First-principles data

Calculations on a freestanding (100)-oriented antipolar Pbca HfO2 thin film with a thickness of 6 cation layers (indexing cell 10.0 Å × 5.2 Å × 5.0 Å, NH3 uptake of 2 per 26 Å² per side) with r2SCAN+rVV10 (remark: not checked against measurements; sensitive to the arrangement of H; the k-mesh can miss a band edge) yield an electron affinity (from the bulk band edge, mean of both faces) of 0.47 eV.